DFT results

Task: estimate the GGA-PBEsol result for the (10-10) surface of Li2HCl [R-3m] (6.7 Å film).
Answer: electron affinity 1.81 eV

Q: What does HSE06@PBE give for the (11-20) surface of Zn2SSe [R3m] (7.9 Å film)?
A: The electron affinity is 3.51 eV.